{"compound": "FeRu3Al12", "space_group": "Amm2", "method": "r2SCAN", "formation energy [eV/atom]": -0.45}
{"compound": "ordered GaP0.75As0.25", "space_group": "P222_1", "system": "Te_As defect, 1 of 4 replaced", "method": "r2SCAN+D3(BJ)", "remark": "doubtful: it includes the strain energy of another functional's geometry", "substitution energy [eV]": 1.54}
{"compound": "InLuO3", "space_group": "Pnma", "system": "(100) slab, film thickness 11.4 Å", "method": "HISS+SOC", "theoretical smallest direct gap [eV]": 4.011}
{"compound": "AgNiF2", "space_group": "R-3m", "system": "(11-20) slab, film thickness 7.3 Å", "method": "HISS", "maximum spin magnetic moment on a single atom [μ_B]": 1.807}